Computed values

In the lab, CeAl4 (phase not stated) shows a formation enthalpy of -39 kcal/mol (298 K).
Task: estimate the PBEsol result for CeAl4 (space group I4/mmm).
Answer: heat of formation -0.25 eV atom⁻¹

Task: estimate the r²SCANh result for Hf3O3N2 (space group Cmcm).
Answer: heat of formation -2.99 eV atom⁻¹

Q: What does r2SCAN give for Bi6RuO12 (space group P-1)?
A: The heat of formation is -1.21 eV atom⁻¹.

Q: What does r2SCAN give for Mg5RhPd5Pb (space group Pmmm)?
A: The heat of formation is -0.59 eV atom⁻¹.

Task: estimate the r2SCAN result for Ti3NbIn2N2 (space group P3m1).
Answer: heat of formation -1.09 eV atom⁻¹

Q: What does r²SCAN+rVV10 give for Hg11Te12 (space group P-42m)?
A: The heat of formation is -0.11 eV atom⁻¹.

Q: What does r2SCAN give for Sr2Bi (space group I-42d)?
A: The heat of formation is -0.89 eV atom⁻¹.

Task: estimate the r²SCAN+rVV10 result for HfTi3S6 (space group R-3).
Answer: heat of formation -1.69 eV atom⁻¹

Q: What does r²SCAN+rVV10 give for Rb3Mg3H2Br7 (space group Cmcm)?
A: The heat of formation is -1.51 eV atom⁻¹.

Task: estimate the r²SCAN+D4 result for Sb2AsS2 (space group C2/m).
Answer: heat of formation -0.22 eV atom⁻¹

Q: What does r²SCAN+rVV10 give for BeZnGaAlSbAsTe2 (space group R3m)?
A: The heat of formation is -0.40 eV atom⁻¹.

Task: estimate the r2SCAN result for Sc3V6C8 (space group R-3c).
Answer: heat of formation -0.58 eV atom⁻¹

Q: What does r2SCAN give for PdAl2 (space group Fm-3m)?
A: The heat of formation is -0.63 eV atom⁻¹.

Q: What does r²SCAN+U give for Cu3Al4O8 (space group P21/c)?
A: The heat of formation is -2.47 eV atom⁻¹.

Task: estimate the HSE06 result for Li2MgSiTe4 (space group Pmn21).
Answer: heat of formation -0.75 eV atom⁻¹

Task: estimate the HSE06 result for Mg4CdO5 (space group I4/m).
Answer: heat of formation -2.38 eV atom⁻¹

Q: What does r2SCAN give for CaYNi4 (space group Immm)?
A: The heat of formation is -0.18 eV atom⁻¹.

Task: estimate the r2SCAN result for Lu2PtGe6 (space group Cmce).
Answer: heat of formation -0.57 eV atom⁻¹

Task: estimate the r²SCAN+rVV10 result for Li4RhH5 (space group I4/m).
Answer: heat of formation -0.45 eV atom⁻¹

Q: What does HSE06+D3 give for SrIn2SiSeS5 (space group P31)?
A: The heat of formation is -1.04 eV atom⁻¹.

Q: What does HSE06 give for TlCaPb2SnV3O12 (space group P-1)?
A: The heat of formation is -2.10 eV atom⁻¹.

Task: estimate the r²SCAN0 result for Sr3Y8CrF32 (space group Cm).
Answer: heat of formation -4.40 eV atom⁻¹

Task: estimate the r²SCAN+rVV10 result for Cs2Hf2O5 (space group C2/m).
Answer: heat of formation -3.07 eV atom⁻¹

Task: estimate the HSE06 result for CaHf(CN2)3 (space group R3c).
Answer: heat of formation -0.68 eV atom⁻¹